crystal, system, functional, remark, result
AbbA AbbA-stacked parallel bilayer GaS, "with -4% biaxial strain applied, stacking notation starts at the bottom, capitals mark anions", rev-vdW-DF2, not checked against measurements, energy relative to AbbA BccB stacking 52.70 meV per unit cell; interlayer spacing between the facing atomic planes 3.703 Å
a bilayer of GaSe-type GaInSe2 (Se-In-Ga-Se from the bottom) on GaSe-type GaInSe2 (Se-Ga-In-Se from the bottom) with its upper layer shifted 5/12 of the cell's long diagonal from AbbA AbbA stacking, "sites lettered from the bottom, anions in capitals, AbbA BccB is at 1/3", r²SCAN+rVV10, not checked against measurements, energy relative to AbbA BccB stacking 8.32 meV per unit cell; interlayer spacing between the facing atomic planes 3.260 Å; electrostatic potential step (vacuum above minus below) -2.7 mV